## gas-phase reaction MoCl5(OMe) → MoCl5 + OMe
a collision-limit estimate on ωB97M(2)//PBE0-D3(BJ) results
remark: not checked against measurements
log10 of an upper bound on the high-pressure rate constant in s⁻¹ (200 °C): -3.7
log10 of an upper bound on the high-pressure rate constant in s⁻¹ (300 °C): 0.2
log10 of an upper bound on the high-pressure rate constant in s⁻¹ (400 °C): 3.0

## gas-phase reaction Sn(NMe2)(OiPr)3 → Sn(NMe2)(OiPr)2 + OiPr
a collision-limit estimate on PBE0-D3(BJ) results
remark: not checked against measurements
log10 of an upper bound on the high-pressure rate constant in s⁻¹ (200 °C): -10.4
log10 of an upper bound on the high-pressure rate constant in s⁻¹ (300 °C): -4.8
log10 of an upper bound on the high-pressure rate constant in s⁻¹ (400 °C): -0.8

## gas-phase reaction BiH → Bi + H
a collision-limit estimate on r2SCAN-D4//PBE0-D3(BJ) results
remark: not checked against measurements; spin-orbit coupling is treated only roughly
log10 of an upper bound on the high-pressure rate constant in s⁻¹ (200 °C): -8.1
log10 of an upper bound on the high-pressure rate constant in s⁻¹ (300 °C): -4.0
log10 of an upper bound on the high-pressure rate constant in s⁻¹ (400 °C): -1.1

## the gas-phase reaction BiH2(CF3) → BiH2 + CF3
a collision-limit estimate on PBE0-D3(BJ) results
remark: not checked against measurements
log10 of an upper bound on the high-pressure rate constant in s⁻¹ (200 °C): -3.5
log10 of an upper bound on the high-pressure rate constant in s⁻¹ (300 °C): 0.2
log10 of an upper bound on the high-pressure rate constant in s⁻¹ (400 °C): 2.8